Calculated properties

HISS predicts that the (001) surface of KGaH2 (space group Cmcm) (9.0 Å film) has a CBM depth below vacuum of 2.2 eV. r²SCAN predicts that a BaGd2PdO5(1 0 1) slab (space group P4/mbm) (d_slab = 6.5 Å) has a CBM depth below vacuum of 3.0 eV. HSE12s gives an ordered RbMg0.5Cd0.5F3(1 1 0) slab (space group Fm-3m) (d_slab = 9.0 Å) a CBM depth below vacuum of 3.5 eV. GGA-PBEsol gives a Ga2AlP3(0 1 0) slab (space group Cc) (d_slab = 17.3 Å) a CBM depth below vacuum of 4.4 eV. r²SCAN gives a hexagonal Be3N2(10-10) slab (d_slab = 4.9 Å) a CBM depth below vacuum of 1.9 eV. r2SCAN+rVV10 gives a MgNiO3(0001) slab (space group R-3) (d_slab = 13.5 Å) a CBM depth below vacuum of 6.5 eV. GGA-PBEsol predicts that the (010) surface of SrCa2Te3 (space group Immm) (6.4 Å film) has a CBM depth below vacuum of 2.9 eV. DFT-LDA predicts that a 2D form of RhGaSe3 (space group P2_1/m) (2-layer-thick film) has a CBM depth below vacuum of 5.0 eV. DFT-LDA gives an Ag2O3(1 1 0) slab (space group Fdd2) (d_slab = 12.1 Å) a CBM depth below vacuum of 6.5 eV. r²SCAN predicts that a NaICl2(10-10) slab (space group P6_3/mmc) (d_slab = 15.2 Å) has a CBM depth below vacuum of 4.7 eV. r2SCAN+D3(BJ)-ATM gives a BaNb2O6(1 0 0) slab (space group Pbam) (d_slab = 12.1 Å) a CBM depth below vacuum of 3.4 eV. HSE predicts that an ordered Mg0.5Hg0.25Zn0.25Te(11-20) slab (space group P3m1) (d_slab = 4.5 Å) has a CBM depth below vacuum of 3.0 eV.